First-principles data

formula, symmetry, case, theory, computed bandgap [eV], observed
titanium oxide (TiO2), "P4_2/nmc, no. 137", -, DFT-r2SCAN, 2.89, TiO2 (phase not stated): band gap = 3.0 eV (298 K)
SnSi3CGe3, "Amm2, no. 38", "+2% uniaxial strain along [010], other dimensions held", DFT-PBEsol, 0.00, -